Simulation summary

PET-OMat-S (machine-learned potential) run on VPdTe2S2 (P2/m) finished: isotropic shear modulus μ (Hill approximation) = 21.30 GPa, Young's modulus (Voigt–Reuss–Hill average) = 52.67 GPa, isotropic Poisson ratio (VRH) = 0.236, longitudinal sound velocity v_l (polycrystalline) = 3.243 km s⁻¹, S-wave velocity of the polycrystalline material = 1.906 km s⁻¹, elastic Debye temperature θ_D = 222.8 K
HSE06@PBE run on ordered Ge₀.₂₅Si₀.₇₅ (Cm), -1% isotropic strain within the (001) plane finished: computed E_gap = 1.0 eV
GGA-PBEsol run on CuAl2-type CuIn₂ (I4/mcm) finished: c-axis resistivity–mean free path product = 7.900 10⁻¹⁶ Ω m²
Tersoff (force field) run on GeSi₅ (I-4m2), P = 2 GPa finished: volume per atom = 20 Å^3/atom
GGA-PBEsol run on La2Ti2O7 (Fd-3m), on the lattice of La2Zr2O7 finished: average nearest-neighbor distance = 2.121 Å, ⟨d_NN⟩ (Ti site, 6-fold coordination) = 2.046 Å
PBE+D3(BJ) run on Mg₂AsCl (P3m1), +2.4% (0001) biaxial strain, out-of-plane dimension fixed finished: computed E_gap = 1.4 eV
GGA-PBEsol run on Mg2Cl3Br (P-6m2) finished: lowest zone-centre optic mode frequency (negative when imaginary) = 45.01 cm-1, average electronic part of the relative permittivity = 2.875
GGA-PBEsol run on ordered Sc₀.₅Al₀.₅N (C2/m), -1.6% isotropic strain within the (010) plane finished: distance from N to its farthest first-shell neighbor = 2.207 Å, perpendicular strain ε_⊥ along the (010) normal = 0.725 %
TPSS run on HgRbBr₃ (Pm-3m) finished: ΔE_f = -1.0 eV atom⁻¹
GGA-PBEsol run on KLaTi2O6 (I-42m), +1.5% biaxial strain in the (001) plane finished: volume per atom = 12 Å^3/atom
GGA-PBEsol run on Mn₂OS (P-6m2), P = 10 GPa finished: volume per atom = 10 Å^3/atom
GGA-PBE run on CuLaS₂ (P2₁/c), +1% strain applied along the [010] axis finished: m_h* (harmonic average over directions) = 0.501 m_0, strain energy per atom = 0.665 meV/atom, uniaxial tensile stress (negative in compression) = 1.018 GPa
PBE+D3(BJ) run on tin disulfide (Fd-3m) finished: volume per atom = 23 Å^3/atom
LAK run on TiTa2Co9 (P4/mmm), at 7.5 GPa finished: volume per atom = 12 Å^3/atom
DFT-LDA run on titanium monosilicide (Pm-3m) finished: average DOS within approximately ±0.2 eV of the Fermi level = 1.533 states/eV per atom, average Fermi velocity = 2.659 10⁵ m/s, ΔE relative to Pnma = 511.9 meV/atom
B3LYP run on HgZn2SeTe2 (P3m1) finished: computed E_gap = 0.8 eV
rev-vdW-DF2 run on CuGe₂Zn₃O₆ (P4mm), P = 6 GPa finished: volume per atom = 13 Å^3/atom
GGA-PBEsol run on Al₃ScC₃ (P6₃/mmc), +0.5% strain applied along the [0001] axis finished: computed E_gap = 0.0 eV
GGA-PBE run on PbGeP₂ (I-42d) (remark: without LO-TO splitting) finished: top zone-centre optical mode = 353 cm-1
PET-OMAD-S (machine-learned potential) run on VWSi₂ (Pmm2), +2.4% isotropic strain within the (010) plane finished: volume per atom = 14 Å^3/atom
GGA-PBE run on A15 AlMo₃ (Pm-3n) finished: volume per atom = 15 Å^3/atom
r2SCAN meta-GGA run on VLi₂Se₂ (P-4m2), strained +6.75% in shear between [001] and [100] finished: average DOS within approximately ±0.2 eV of the Fermi level = 0.291 states/eV per atom, spin polarization near E_F = 99.90 %, largest atomic spin magnetic moment = 2.573 μ_B
HSE06@PBE run on AuKS₅ (Ibam), strained +2.4% in shear between [010] and [001] finished: computed direct band gap = 2.702 eV
DFT-LDA run on SnGe₃Si₈ (P3m1), -2% strain applied along the [0001] axis (remark: doubtful: the gap is so narrow that the bands may be crossed or inverted) finished: computed E_gap = 0.1 eV